KAuO2 in C2/m
functional: hybrid DFT (HSE06)
average distance from the K site to its 6 nearest neighbors: 2.751 Å